Calculated properties

DFT-PBEsol gives the (311) surface of Nb3Mn3C [Fd-3m] a surface energy of 3.23 J/m².
r²SCAN+rVV10 gives a (202̄1)-oriented surface of PbTe [P6₃/mmc, hexagonal] a surface energy of 0.41 J/m².